Simulation summary

formula & system & method & remark & result \\
\hline
P42/nmc HfO$_2$ with S replacing 3.12% of the anions & no applied stress or strain, modeled with a Hf$_{32}$O$_{62}$S$_2$ cell & r²SCAN+rVV10 & the tetragonal cell is distorted, and is tetragonal only on average & average Bader charge of Hf 2.72 e; average Bader charge of O -1.37 e; average Bader charge of S -1.19 e \\
O-deficient orthorhombic Pca2_1 HfO$_2$ with uncompensated vacancies on 3.12% of the O sites & lattice-matched to the (111) plane of the polar phase at +2% biaxial strain, in its own lowest-energy orientation, Hf$_{32}$O$_{62}$ supercell & r²SCAN+rVV10 & - & average Bader charge of Hf 2.65 e; average Bader charge of O -1.37 e \\